First-principles data

compound  symmetry  method  result
manganese nickel germanide (MnNiGe)  R3m  r²SCAN  formation energy -0.3 eV per atom
thallium copper iron sulfide (TlCuFe2S4)  Cm  r²SCAN  magnetization M 0.0 Bohr magnetons per atom
hexagonal Cs2NaFeF6  R-3m  r²SCAN+U  calculated electronic band gap 3.9 eV
lithium barium sulfide (Li2BaS2)  I4/mmm  r²SCANh  calculated electronic band gap 3.0 eV
lithium chromium molybdenum oxide (Li3Cr2MoO6)  C2/m  r²SCAN  formation energy -2.3 eV per atom
manganese fluoride (Mn2F5)  P-1  r²SCAN+U  calculated electronic band gap 1.1 eV
potassium thallium chromium chloride (KTlCrCl4)  P2_1  r²SCAN+rVV10  formation energy -1.6 eV per atom
ZnHfN2  Pna21  r²SCAN  calculated smallest valence-to-conduction band separation at the same k-point 3.49 eV